Simulation summary

rVV10 run on C4H16B5NO11 [P1], +0.75% biaxial strain in the (001) plane (remark: doubtful: the cell isn't fully relaxed) finished: conduction-band effective mass = 0.72 m0
r2SCAN+rVV10 run on F7 Pb1 Sb1 [P-1], under 2 GPa finished: conduction-band effective mass = 1.08 m0
TASK run on C9H8BrNS [P-1], at 0.5 GPa (remark: doubtful: the cells may differ in a second way, such as a distortion that only some of them made, so their differences needn't come from the stated change) finished: conduction-band effective mass = 2.29 m0
PBEsol+D3 run on C6H6BrN [P2_1/m], under 1.5 GPa (remark: doubtful) finished: conduction-band effective mass = 3.19 m0
DFT-HSE06 run on CoPTe [P213] finished: conduction-band effective mass = 1.47 m0
DFT (LDA) run on C2H3N [Cmc2_1], under 3 GPa finished: conduction-band effective mass = 1.03 m0
DFT-PBEsol run on SnCdO2 [P21/m] finished: conduction-band effective mass = 0.41 m0
DFT-r2SCAN run on B2 Ge1 Hg1 O6 [R-3] finished: conduction-band effective mass = 0.48 m0
rVV10 run on C6H12 [P2_1/c], under 3 GPa finished: conduction-band effective mass = 1.45 m0
DFT (LDA) run on Ge1 O6 Pb1 Ti2 [Fm-3m], under 8 GPa (remark: doubtful) finished: conduction-band effective mass = 0.59 m0
DFT-PBEsol run on Ge1 O2 [Pbca] finished: conduction-band effective mass = 0.23 m0
DFT-r2SCAN run on As1 Ga4 In3 P6 [Cm], under biaxial strain of -2.25% in the (100) plane, other dimensions fixed (remark: doubtful) finished: conduction-band effective mass = 0.21 m0
DFT-PBEsol run on Pb3CdSe4 [R-3m] finished: conduction-band effective mass = 0.12 m0
DFT-HSE06 run on Ba1 Se4 Sn2 Sr1 [P2/m] finished: conduction-band effective mass = 0.24 m0
vdW-DF run on Cd2 In1 Li1 Se4 [I-42m], ε_biax = -3% in the (001) plane finished: conduction-band effective mass = 0.14 m0
r2SCAN+D3(BJ) run on C21H12OSe2 [P2/c] finished: conduction-band effective mass = 2.71 m0